| Compound | Case | Functional | Remark | Result |
|---|---|---|---|---|
| gaseous SnH2(OMe2) | name: (dimethyl ether)dihydridotin | G0W0@ωB97X-D3(BJ)//ωB97X-D3(BJ) | not checked against measurements | binding energy of occupied level 8 (counted from the highest, with levels of like energy grouped) 17.3 eV; binding energy of occupied level 9 (counted from the highest, with levels of like energy grouped) 17.4 eV; binding energy of occupied level 10 (counted from the highest, with levels of like energy grouped) 17.8 eV; binding energy of occupied level 11 (counted from the highest, with levels of like energy grouped) 22.3 eV; binding energy of occupied level 12 (counted from the highest, with levels of like energy grouped) 24.5 eV; binding energy of occupied level 13 (counted from the highest, with levels of like energy grouped) 33.2 eV |
| gaseous CH2FCl | name: chlorofluoromethane | G0W0@ωB97X-D3(BJ)//ωB97X-D3(BJ) | not checked against measurements | binding energy of occupied level 8 (counted from the highest, with levels of like energy grouped) 22.8 eV; binding energy of occupied level 9 (counted from the highest, with levels of like energy grouped) 26.6 eV; binding energy of occupied level 10 (counted from the highest, with levels of like energy grouped) 38.4 eV |
| gaseous Sn(MeCp)2 | name: bis(methylcyclopentadienyl)tin | G0W0@ωB97X-D3(BJ)//ωB97X-D3(BJ) | not checked against measurements | binding energy of occupied level 8 (counted from the highest, with levels of like energy grouped) 13.2 eV; binding energy of occupied level 9 (counted from the highest, with levels of like energy grouped) 14.1 eV; binding energy of occupied level 10 (counted from the highest, with levels of like energy grouped) 14.3 eV; binding energy of occupied level 11 (counted from the highest, with levels of like energy grouped) 14.4 eV; binding energy of occupied level 12 (counted from the highest, with levels of like energy grouped) 14.7 eV; binding energy of occupied level 13 (counted from the highest, with levels of like energy grouped) 15.4 eV |
| gaseous GaCl2(hmds) | name: (bis(trimethylsilyl)amido)dichlorogallium | G0W0@ωB97X-D3(BJ)//ωB97X-D3(BJ) | not checked against measurements | binding energy of occupied level 8 (counted from the highest, with levels of like energy grouped) 12.2 eV; binding energy of occupied level 9 (counted from the highest, with levels of like energy grouped) 12.9 eV; binding energy of occupied level 10 (counted from the highest, with levels of like energy grouped) 13.0 eV; binding energy of occupied level 11 (counted from the highest, with levels of like energy grouped) 13.8 eV; binding energy of occupied level 12 (counted from the highest, with levels of like energy grouped) 14.1 eV; binding energy of occupied level 13 (counted from the highest, with levels of like energy grouped) 14.5 eV |